aqueous oxidation of the Si-Si bond of SiF-Si at a corner of a ten-atom cage cut from silicon and capped with H, as on a (111) face (a cluster model of silicon) by H2SO5, one-step oxidation mechanism, with 3 additional explicit waters, etchant as a preformed complex at 1 M
functional: LC-ωPBE-D3(BJ)/SMD//B3LYP-D4
remark: this method missed its lab check
complexation free energy at 25 °C (reactant complex minus separated reactants): 22.4 kJ/mol
Gibbs energy barrier ΔG‡ from separated reactants, Si-Si and O-O rupture with 2 Si-O bonds formed and 2 H transfers, 25 °C: 128.1 kJ/mol
Gibbs free energy of the product complex relative to the separated reactants at 25 °C: -473.1 kJ/mol

neutral In–N bond hydrolysis in In(OH)F(H₂O)–NHIn(OH)₂(H₂O) (InN cluster model) in water, microsolvated by 3 additional waters, hydrolysis in pure water
functional: r²SCAN-D4/SMD//B3LYP-D4
remark: this method missed its lab check; includes the metal's uptake of water; the metal may hold too few waters; forms with a further bridge, which can be much lower, were left out
complexation free energy at 25 °C (reactant complex minus separated reactants): -55.9 kJ/mol
ΔGTS (relative to separated reactants, In-N breaking, H transfer, T = 25 °C): 2.4 kJ/mol

aqueous-phase scission of the molybdenum–oxygen bond in MoO₂(OH)-OMoO₂OH (a molecular model for MoO₃) by H₂O₂ (whose oxygen–oxygen bond stays intact), extra explicit waters: 3, etchant: 1 M, path: new group binds to the metal first
functional: PBE0-D3(BJ)/SMD//B3LYP-D4
remark: this method missed its lab check; includes the metal's uptake of water; the metal may hold too few waters; forms with a further bridge, which can be much lower, were left out
complexation free energy at 25 °C (reactant complex minus separated reactants): 3.6 kJ/mol
G(TS1) − G(separated reactants) for Mo–O formation at 25 °C: 11.7 kJ/mol
ΔG of the first intermediate (bond unbroken, new non-aqua ligand on the metal) vs. separated reactants at 25 °C: 3.8 kJ/mol
Gibbs free energy change at 25 °C from the separated reactants to the second intermediate, with the bond intact and a new non-water ligand on the metal center: -32.7 kJ/mol
TS3 free energy referenced to the free reactants (H transfer, 25 °C): 20.3 kJ/mol

the aqueous oxidation of the Si-C bond of SiF3-CH2SiH3 (a cluster model of SiC or SiCO) by H2O2, 3 further explicit waters, etchant at 1 mol/L, multistep oxidation
functional: r²SCAN-D4/SMD//B3LYP-D4
remark: this method missed its lab check
complexation free energy at 25 °C (reactant complex minus separated reactants): 30.6 kJ/mol
Gibbs free energy change for forming the intermediate adduct from the separated reactants at 25 °C: 38.4 kJ/mol
Gibbs energy of the second transition state relative to the separated reactants (Si-O forms, C-O forms, Si-C breaks, O-O breaks and H transfer, 25 °C): 74.1 kJ/mol
Gibbs free energy of the product complex relative to the separated reactants at 25 °C: -289.8 kJ/mol

In-O bond breaking by HF(aq) in In₂O₃ modeled as an In(OH)₂(H₂O)-OIn(OH)₂(H₂O) cluster, extra explicit waters: 3, etchant: 1 M, path: new group binds to the metal first
functional: LC-ωPBE-D3(BJ)/SMD//B3LYP-D4
remark: this method missed its lab check; includes the metal's uptake of water; the metal may hold too few waters; forms with a further bridge, which can be much lower, were left out
complexation free energy at 25 °C (reactant complex minus separated reactants): -67.8 kJ/mol
G(TS1) − G(separated reactants) for In–F formation at 25 °C: -30.8 kJ/mol
Gibbs free energy change ΔG on going from the separated reactants to the second TS (In–O scission) at 25 °C: -45.6 kJ/mol
Gibbs free energy of the product complex relative to the separated reactants at 25 °C: -53.1 kJ/mol

In(OH)₂(H₂O)-PH₂ + H₂O₂ reaction in water (In–P bond oxidation, cluster model of InP), 1 further explicit water, etchant at 1 mol/L, multistep oxidation
functional: r²SCAN-D4/SMD//B3LYP-D4
remark: this method missed its lab check; includes the metal's uptake of water; the metal may hold too few waters
complexation free energy at 25 °C (reactant complex minus separated reactants): -12.5 kJ/mol
Gibbs energy of the first transition state relative to the separated reactants (P-O forms, O-O breaks and H transfer, 25 °C): 61.2 kJ/mol
Gibbs free energy of Int-1 referenced to reactants at infinite separation, bond whole, oxidant cleaved, no new group besides water on the metal, T = 25 °C: -322.1 kJ/mol
ΔG‡(TS2) with respect to the separated reactants for In–O bond formation at 25 °C: -313.6 kJ/mol
Gibbs energy of the second intermediate relative to the separated reactants (with the bond whole and a new group other than water on the metal after the oxidant has split, 25 °C): -323.4 kJ/mol
Gibbs energy of the third intermediate relative to the separated reactants (with the bond whole and a new group other than water on the metal after the oxidant has split, 25 °C): -298.5 kJ/mol

aqueous-phase rupture of the Ge–Si linkage in Ge(SiH₃)₃-SiH₃, a cluster mimicking SiGe, by HF₂⁻ in the presence of NH₄⁺, 1 M pre-complexed etchant, +3 explicit H2O, direct reaction, no adduct formed
functional: LC-ωPBE-D3(BJ)/SMD//B3LYP-D4
remark: this method missed its lab check
complexation free energy at 25 °C (reactant complex minus separated reactants): 27.0 kJ/mol
Gibbs energy of the transition state relative to the separated reactants (Ge-F forms, Si-F forms, Ge-Si breaks and H transfer, 25 °C): 196.4 kJ/mol
Gibbs free energy of the product complex relative to the separated reactants at 25 °C: 45.0 kJ/mol

aqueous cleavage of the Sn-O bond of Sn(CH3)(OH)2-OSn(OH)2CH3 (a cluster model of a tin-oxo resist) by acetic acid, extra explicit waters: 3, etchant: 1 M, path: new group binds to the metal first
functional: ωB97M-V/C-PCM//B3LYP-D4
remark: this method missed its lab check; includes the metal's uptake of water; the metal may hold too few waters; forms with a further bridge, which can be much lower, were left out
complexation free energy at 25 °C (reactant complex minus separated reactants): -39.7 kJ/mol
Gibbs energy with respect to the infinitely separated reactants of the intermediate with the bond intact and a new group other than water coordinated to the metal at 25 °C: -51.2 kJ/mol

Si-Br cleavage reaction between the OH⁻ anion and halogen-etched silicon in aqueous media (cluster model: Si(SiH₃)₃-Br), 6 additional explicit water molecules, 1 M etchant, direct pathway without adduct formation
functional: ωB97M-V/C-PCM//B3LYP-D4
remark: this method missed its lab check
complexation free energy at 25 °C (reactant complex minus separated reactants): 30.0 kJ/mol
Gibbs free energy of the product complex relative to the separated reactants at 25 °C: -93.6 kJ/mol

the aqueous oxidation of the Si-H bond of SiH2(NH2)-H (a cluster model of hydrogen-rich nitride or polysilazane) by HO2⁻, 3 further explicit waters, etchant at 1 mol/L, multistep oxidation
functional: DLPNO-CCSD(T)/CBS//B3LYP-D4 plus ωB97M-V/SMD solvation
remark: this method missed its lab check
complexation free energy at 25 °C (reactant complex minus separated reactants): 12.8 kJ/mol
relative free energy ΔG of the adduct IM1 at 25 °C (separated reactants taken as zero): 17.0 kJ/mol
ΔG of TS2 vs. separated reactants (H transfer, 25 °C): 26.5 kJ/mol
relative Gibbs energy of the adduct INT2 (25 °C, separated reactants as zero): -20.7 kJ/mol
TS3 free energy referenced to the free reactants (Si-O bond making, 25 °C): 38.0 kJ/mol
G_rel of the 3rd intermediate (adduct, T = 25 °C, zero at isolated reactants): -4.8 kJ/mol

hydrolytic breaking of the Si-Si bond by aqueous acid (H₃O⁺) in silicon modeled as the cluster Si(SiH₃)₃-SiH₃, dissociative mechanism, 3 additional explicit waters, etchant concentration 1 mol/L
functional: ωB97M-V/SMD//B3LYP-D4
remark: this method missed its lab check; probably too high, as the hydronium must stay beside the bond
complexation free energy at 25 °C (reactant complex minus separated reactants): 35.8 kJ/mol
Gibbs energy of the first transition state relative to the separated reactants (Si-Si breaks and 2 H transfers, 25 °C): 212.4 kJ/mol
ΔG(intermediate) vs. separated reactants (bond broken, site left vacant, 25 °C): 165.3 kJ/mol
Gibbs free energy of TS2 (Si–O bond formation with H transfer) relative to the separated reactants at 25 °C: 175.9 kJ/mol
Gibbs free energy of the product complex relative to the separated reactants at 25 °C: 7.7 kJ/mol

wet-etch step in which aqueous HF₂⁻ breaks the Y-O bond of the Y₂O₃ cluster model Y(OH)₂(H₂O)-OY(OH)₂(H₂O), extra explicit waters: 3, etchant: 1 M, path: new group binds to the metal first
functional: LC-ωPBE-D3(BJ)/SMD//B3LYP-D4
remark: this method missed its lab check; includes the metal's uptake of water; the metal may hold too few waters; forms with a further bridge, which can be much lower, were left out
complexation free energy at 25 °C (reactant complex minus separated reactants): -68.5 kJ/mol
G(TS1) − G(separated reactants) for Y–F formation at 25 °C: -55.2 kJ/mol
ΔG of the first intermediate (bond unbroken, new non-aqua ligand on the metal) vs. separated reactants at 25 °C: -109.5 kJ/mol
ΔG‡(TS2) with respect to the separated reactants for Y–F bond formation at 25 °C: -83.8 kJ/mol
G_rel of the 3rd TS (Y-O bond-breaking step, T = 25 °C, zero at isolated reactants): -92.5 kJ/mol

acid hydrolysis of the Ti–O bond in the TiO₂ cluster model Ti(OH)₃-OTi(OH)₃ by aqueous H₃O⁺, etchant 1 mol dm⁻³, 1 additional explicit solvent water, hydrolytic cleavage
functional: ωB97M-V/SMD//B3LYP-D4
remark: this method missed its lab check; includes the metal's uptake of water; the metal may hold too few waters; with so few waters the separated reactants lie too high, so the etchant seems too reactive; forms with a further bridge, which can be much lower, were left out
complexation free energy at 25 °C (reactant complex minus separated reactants): -29.2 kJ/mol
ΔG(separated reactants → TS) at 25 °C for Ti–O rupture: 22.5 kJ/mol
Gibbs free energy of the product complex relative to the separated reactants at 25 °C: 14.0 kJ/mol

Ti-O bond breaking by H₃PO₄(aq) in TiO₂ modeled as a Ti(OH)₃-OTi(OH)₃ cluster, extra explicit waters: 4, etchant: 1 M, path: new group binds to the metal first
functional: ωB97M-V/C-PCM//B3LYP-D4
remark: this method missed its lab check; includes the metal's uptake of water; the metal may hold too few waters; forms with a further bridge, which can be much lower, were left out
complexation free energy at 25 °C (reactant complex minus separated reactants): -39.1 kJ/mol
G(TS1) − G(separated reactants) for Ti–O formation at 25 °C: -29.1 kJ/mol
Gibbs energy with respect to the infinitely separated reactants of the intermediate with the bond intact and a new group other than water coordinated to the metal at 25 °C: -42.0 kJ/mol
Gibbs free energy change ΔG on going from the separated reactants to the second TS (Ti–O scission) at 25 °C: 5.9 kJ/mol
Gibbs free energy of the product complex relative to the separated reactants at 25 °C: -10.6 kJ/mol

HF₂⁻-mediated aqueous cleavage, with NH₄⁺, of the Si-Si bond of SiF-Si at a cage corner, in a ten-atom silicon cluster model capped with H mimicking a (111) face, with 3 extra water molecules treated explicitly, 1 mol L⁻¹ preassembled etchant, via an associative pathway
functional: PBE0-D3(BJ)/SMD//B3LYP-D4
remark: this method missed its lab check
complexation free energy at 25 °C (reactant complex minus separated reactants): 25.3 kJ/mol
Gibbs free energy of the first transition state (Si-F bond formation and H transfer) relative to the separated reactants at 25 °C: 58.7 kJ/mol
relative free energy ΔG of the adduct IM1 at 25 °C (separated reactants taken as zero): 41.4 kJ/mol
ΔG of the second intermediate vs. separated reactants (bond broken, new group bound to the center, 25 °C): 81.5 kJ/mol
G(TS3, 2 H transfers) − ΣG(isolated reactants) at 25 °C: 86.9 kJ/mol
Gibbs free energy of the product complex relative to the separated reactants at 25 °C: -48.0 kJ/mol

reaction in which HF, acting with the H₃O⁺ cation, splits the Hf–O bond of Hf(OSiH₃)₂(OH)–OSiH₃ (a cluster model of hafnium silicate) in water, 3 additional explicit water molecules, 1 M preassociated etchant, incoming ligand binds to the metal first
functional: ωB97M-V/C-PCM//B3LYP-D4
remark: this method missed its lab check; includes the metal's uptake of water; the metal may hold too few waters; forms with a further bridge, which can be much lower, were left out
complexation free energy at 25 °C (reactant complex minus separated reactants): -75.0 kJ/mol
Gibbs free energy of the first transition state (Hf-F bond formation and H transfer) relative to the separated reactants at 25 °C: -63.7 kJ/mol
ΔG of the first intermediate (bond unbroken, new non-aqua ligand on the metal) vs. separated reactants at 25 °C: -91.4 kJ/mol
Gibbs free energy change at 25 °C from the separated reactants to the second intermediate, with the bond intact and a new non-water ligand on the metal center: -110.6 kJ/mol
G_rel of the 3rd TS (Hf-O bond-breaking step, T = 25 °C, zero at isolated reactants): -90.4 kJ/mol
Gibbs free energy of the product complex relative to the separated reactants at 25 °C: -112.4 kJ/mol

Cl₂ oxidation of the Si-Si bond in SiH₃-SiH₃, a cluster model of silicon, in water, 3 extra explicit waters, c(etchant) = 1 mol/L, oxidation in one step
functional: PBE0-D3(BJ)/SMD//B3LYP-D4
remark: this method missed its lab check
complexation free energy at 25 °C (reactant complex minus separated reactants): 27.1 kJ/mol
Gibbs energy of the transition state relative to the separated reactants (Si-O forms, Si-Cl forms, Si-Si breaks, Cl-Cl breaks and 2 H transfers, 25 °C): 83.6 kJ/mol
Gibbs free energy of the product complex relative to the separated reactants at 25 °C: -344.3 kJ/mol

neutral Cd–Te bond hydrolysis in Cd(OH)(H₂O)₂–TeH (CdTe cluster model) in water, microsolvated by 3 additional waters, hydrolysis in pure water
functional: ωB97M-V/SMD//B3LYP-D4
remark: this method missed its lab check; a structure keeps a stray imaginary mode; includes the metal's uptake of water; the metal may hold too few waters
complexation free energy at 25 °C (reactant complex minus separated reactants): -4.1 kJ/mol
ΔG(separated reactants → TS) at 25 °C for Cd–Te rupture: 54.2 kJ/mol
Gibbs free energy of the product complex relative to the separated reactants at 25 °C: 44.4 kJ/mol

aqueous oxidation of the Si-H bond of SiH2(CH3)-H (a cluster model of hydrogen-rich SiC or SiCO) by H2O2, 3 extra explicit waters, c(etchant) = 1 mol/L, oxidation in one step
functional: ωB97M-V/SMD//B3LYP-D4
remark: this method missed its lab check
complexation free energy at 25 °C (reactant complex minus separated reactants): 27.6 kJ/mol
ΔG(separated reactants → TS, 25 °C) for concerted formation of Si–O and H–O and cleavage of Si–H and O–O: 143.8 kJ/mol
Gibbs free energy of the product complex relative to the separated reactants at 25 °C: -404.7 kJ/mol

aqueous cleavage of the Si-N bond of SiCl(OH)2-NHSiH3 (a cluster model of nitride with leftover Cl) by HF2⁻ with NH4⁺, with 3 extra water molecules treated explicitly, 1 mol L⁻¹ preassembled etchant, via an associative pathway
functional: LC-ωPBE-D3(BJ)/SMD//B3LYP-D4
remark: this method missed its lab check
complexation free energy at 25 °C (reactant complex minus separated reactants): 14.3 kJ/mol
Gibbs free energy of the first transition state (Si-F bond formation and H transfer) relative to the separated reactants at 25 °C: 47.3 kJ/mol
relative free energy ΔG of the adduct IM1 at 25 °C (separated reactants taken as zero): 12.3 kJ/mol
Gibbs energy ΔG at 25 °C of transition state 2 (2 hydrogen transfers) referenced to infinitely separated reactants: 24.4 kJ/mol
relative Gibbs energy of the adduct INT2 (25 °C, separated reactants as zero): -0.4 kJ/mol
G_rel of the 3rd TS (Si-N bond-breaking step, T = 25 °C, zero at isolated reactants): 11.2 kJ/mol

cleavage of the Si(OH)₂-O Si-O bond in ring Si(OH)₂O(SiH₂O)₃ (SiO₂ cluster model) by water with the help of NH₃, in water, associative pathway, 3 additional explicit waters, etchant concentration 1 mol/L
functional: ωB97M-V/C-PCM//B3LYP-D4
remark: this method missed its lab check
complexation free energy at 25 °C (reactant complex minus separated reactants): 20.6 kJ/mol
Gibbs free energy of the first transition state (Si-O bond formation and H transfer) relative to the separated reactants at 25 °C: 58.3 kJ/mol
Gibbs free energy change for forming the intermediate adduct from the separated reactants at 25 °C: 44.7 kJ/mol
Gibbs free energy change ΔG on going from the separated reactants to the second TS (Si–O scission) at 25 °C: 68.4 kJ/mol
Gibbs free energy of the product complex relative to the separated reactants at 25 °C: 19.8 kJ/mol

Si–O bond-breaking reaction of the SiO₂ model cluster Si(OSiH₃)₃-OSiH₃ with HF and HCl in water, with 3 extra water molecules treated explicitly, 1 mol L⁻¹ preassembled etchant, via an associative pathway
functional: ωB97M-V/SMD//B3LYP-D4
remark: this method missed its lab check
complexation free energy at 25 °C (reactant complex minus separated reactants): 35.6 kJ/mol
relative Gibbs free energy of TS1 (Si-F bond forming and 2 H transfers, 25 °C, separated reactants set to zero): 67.4 kJ/mol
relative free energy ΔG of the adduct IM1 at 25 °C (separated reactants taken as zero): 65.9 kJ/mol
relative Gibbs energy of the adduct INT2 (25 °C, separated reactants as zero): 50.6 kJ/mol
G_rel of the 3rd TS (Si-O bond-breaking step, T = 25 °C, zero at isolated reactants): 50.9 kJ/mol
Gibbs free energy of the product complex relative to the separated reactants at 25 °C: 29.0 kJ/mol

aqueous oxidation of the Si-P bond of Si(OH)3-PH2 (a cluster model of phosphorus-doped silicon) by HO2⁻, 3 extra explicit H2O, [etchant] = 1 M, multistep oxidation pathway
functional: r²SCAN-D4/SMD//B3LYP-D4
remark: this method missed its lab check
complexation free energy at 25 °C (reactant complex minus separated reactants): -24.7 kJ/mol
G(TS1) − G(separated reactants) for Si–O formation at 25 °C: 16.2 kJ/mol
relative free energy ΔG of the adduct IM1 at 25 °C (separated reactants taken as zero): -0.8 kJ/mol
Gibbs free energy change ΔG on going from the separated reactants to the second TS (Si–P scission) at 25 °C: 17.6 kJ/mol
ΔG of the second intermediate vs. separated reactants (bond broken, new group bound to the center, 25 °C): -22.7 kJ/mol
free energy of transition state 3 relative to the isolated reactants, P-O bond forming as the O-O bond breaks, 25 °C: -8.5 kJ/mol

aqueous cleavage of the Si-Ge bond of Si(OH)-Ge at a corner of a ten-atom cage cut from silicon and capped with H, as on a (111) face, with Si elsewhere (a cluster model of SiGe) by HF2⁻, associative pathway, 3 additional explicit waters, etchant concentration 1 mol/L
functional: ωB97M-V/SMD//B3LYP-D4
remark: this method missed its lab check
complexation free energy at 25 °C (reactant complex minus separated reactants): 17.5 kJ/mol
G(TS1) − G(separated reactants) for Si–F formation at 25 °C: 43.9 kJ/mol
relative free energy ΔG of the adduct IM1 at 25 °C (separated reactants taken as zero): 32.5 kJ/mol
ΔG of the second intermediate vs. separated reactants (bond broken, new group bound to the center, 25 °C): 33.4 kJ/mol
TS3 free energy referenced to the free reactants (H transfer, 25 °C): 48.5 kJ/mol
Gibbs free energy of the product complex relative to the separated reactants at 25 °C: -39.2 kJ/mol

aqueous OH⁻ etching of the ring Si–Si bond SiH(OH)-SiH₂ in SiH(OH)(SiH₂)₅, a cluster model of a-Si, associative pathway, 3 additional explicit waters, etchant concentration 1 mol/L
functional: ωB97M-V/SMD//B3LYP-D4
remark: this method missed its lab check
complexation free energy at 25 °C (reactant complex minus separated reactants): -16.0 kJ/mol
G(TS1) − G(separated reactants) for Si–O formation at 25 °C: 38.0 kJ/mol
relative free energy ΔG of the adduct IM1 at 25 °C (separated reactants taken as zero): 6.7 kJ/mol
G_rel of the second TS (Si–Si bond rupture, 25 °C, zero at the isolated reactants): 7.8 kJ/mol
ΔG of the second intermediate vs. separated reactants (bond broken, new group bound to the center, 25 °C): -17.6 kJ/mol
TS3 free energy referenced to the free reactants (H transfer, 25 °C): -7.4 kJ/mol

aqueous cleavage of the Hf-O bond of Hf(OH)3-OY(OH)2(H2O) (a cluster model of doped or mixed HfO2) by acid hydrolysis with H3O⁺, 3 additional explicit water molecules, 1 M etchant, hydrolysis
functional: LC-ωPBE-D3(BJ)/SMD//B3LYP-D4
remark: this method missed its lab check; includes the metal's uptake of water; the metal may hold too few waters; forms with a further bridge, which can be much lower, were left out
complexation free energy at 25 °C (reactant complex minus separated reactants): -149.5 kJ/mol

the aqueous cleavage of the Ge-N bond of GeF3-NH2 (a cluster model of the oxidised surface of a nitride of Ge) by HCl, 3 further explicit waters, etchant at 1 mol/L, its parts already together, associative path
functional: LC-ωPBE-D3(BJ)/SMD//B3LYP-D4
remark: this method missed its lab check
complexation free energy at 25 °C (reactant complex minus separated reactants): 28.4 kJ/mol
relative free energy ΔG of the adduct IM1 at 25 °C (separated reactants taken as zero): -18.5 kJ/mol
relative Gibbs energy of the adduct INT2 (25 °C, separated reactants as zero): -47.5 kJ/mol
TS3 free energy referenced to the free reactants (Ge-O bond making, 25 °C): -41.4 kJ/mol
G_rel of the 3rd intermediate (adduct, T = 25 °C, zero at isolated reactants): -87.9 kJ/mol
free energy of the fourth TS referenced to the isolated reactants, Ge-N breaking, 3 H transferred, T = 25 °C: -0.2 kJ/mol

the aqueous cleavage of the Si-O bond of Si(OH)2-O in the ring Si(OH)2O(SiH2O)4 (a cluster model of SiO2) by HF with H3PO4, 3 further explicit waters, etchant at 1 mol/L, its parts already together, associative path
functional: ωB97M-V/SMD//B3LYP-D4
remark: this method missed its lab check
complexation free energy at 25 °C (reactant complex minus separated reactants): 9.9 kJ/mol
Gibbs free energy of the first transition state (Si-F bond formation and H transfer) relative to the separated reactants at 25 °C: 44.4 kJ/mol
relative free energy ΔG of the adduct IM1 at 25 °C (separated reactants taken as zero): 28.8 kJ/mol
relative Gibbs energy of the adduct INT2 (25 °C, separated reactants as zero): 28.7 kJ/mol
G_rel of the 3rd TS (Si-O bond-breaking step, T = 25 °C, zero at isolated reactants): 31.7 kJ/mol
Gibbs free energy of the product complex relative to the separated reactants at 25 °C: 10.6 kJ/mol

Ga-N bond breaking by H₂SO₄(aq) in GaN modeled as a Ga(OH)₂(H₂O)-NHGa(OH)₂(H₂O) cluster, 3 additional explicit water molecules, 1 M preassociated etchant, incoming ligand binds to the metal first
functional: r²SCAN-D4/SMD//B3LYP-D4
remark: this method missed its lab check; includes the metal's uptake of water; the metal may hold too few waters; forms with a further bridge, which can be much lower, were left out
complexation free energy at 25 °C (reactant complex minus separated reactants): -60.9 kJ/mol
G(TS1) − G(separated reactants) for Ga–O formation at 25 °C: -38.6 kJ/mol
Gibbs energy with respect to the infinitely separated reactants of the intermediate with the bond intact and a new group other than water coordinated to the metal at 25 °C: -82.6 kJ/mol
Gibbs free energy of the product complex relative to the separated reactants at 25 °C: -94.0 kJ/mol

Si–O bond-breaking reaction of the SiO₂ model cluster Si(OSiH₃)(OH)F-OSiH₃ with HF and H₃PO₄ in water, with 3 extra water molecules treated explicitly, 1 mol L⁻¹ preassembled etchant, via an associative pathway
functional: PBE0-D3(BJ)/SMD//B3LYP-D4
remark: this method missed its lab check
complexation free energy at 25 °C (reactant complex minus separated reactants): 22.8 kJ/mol
Gibbs free energy of the first transition state (Si-F bond formation and H transfer) relative to the separated reactants at 25 °C: 41.8 kJ/mol
ΔG of TS2 vs. separated reactants (H transfer, 25 °C): 33.3 kJ/mol
relative Gibbs energy of the adduct INT2 (25 °C, separated reactants as zero): 32.6 kJ/mol
G_rel of the 3rd TS (Si-O bond-breaking step, T = 25 °C, zero at isolated reactants): 40.6 kJ/mol
Gibbs free energy of the product complex relative to the separated reactants at 25 °C: 15.4 kJ/mol

the aqueous cleavage of the Si-N bond of Si(NHSiH3)2(NH2)-NH2 (a cluster model of silicon nitride) by H3PO4 with H3O⁺, 3 further explicit waters, etchant at 1 mol/L, its parts already together, associative path
functional: r²SCAN-D4/SMD//B3LYP-D4
remark: this method missed its lab check
complexation free energy at 25 °C (reactant complex minus separated reactants): -21.4 kJ/mol
G(TS1) − G(separated reactants) for Si–O formation at 25 °C: -7.1 kJ/mol
Gibbs free energy change for forming the intermediate adduct from the separated reactants at 25 °C: -83.7 kJ/mol
Gibbs free energy change ΔG on going from the separated reactants to the second TS (Si–N scission) at 25 °C: -57.2 kJ/mol
Gibbs free energy of the product complex relative to the separated reactants at 25 °C: -114.5 kJ/mol

SiGe cluster model Si(GeH₃)₃-H undergoing Si-H oxidation by H₂SO₅ in water, one-step oxidation mechanism, with 3 additional explicit waters, etchant as a preformed complex at 1 M
functional: r²SCAN-D4/SMD//B3LYP-D4
remark: this method missed its lab check
complexation free energy at 25 °C (reactant complex minus separated reactants): 31.4 kJ/mol
ΔG‡ vs separated reactants (Si–O and H–O formation, Si–H and O–O cleavage, transfer of 2 H, 25 °C): 72.8 kJ/mol
Gibbs free energy of the product complex relative to the separated reactants at 25 °C: -385.0 kJ/mol